tetragonal YScIn₂N₄ [I4/mmm, No. 139], at a pressure of 8 GPa; HSE06 hybrid DFT; lattice constant a: 4.620 Å; lattice constant c: 9.200 Å; density: 7.094 g/cm³; mean distance to the nearest neighbour: 2.268 Å; shortest distance from In to its first shell of neighbours: 2.300 Å; longest distance from In to its first shell of neighbours: 2.312 Å
triclinic BaAg₂GeSSe₃ [P1, No. 1], under uniaxial strain of -1% in the [100] direction; HSE06 hybrid DFT; lattice constant a: 6.431 Å; lattice constant b: 6.575 Å; lattice constant c: 6.556 Å; density: 5.461 g/cm³; mean distance to the nearest neighbour: 2.495 Å; shortest distance from S to its first shell of neighbours: 2.217 Å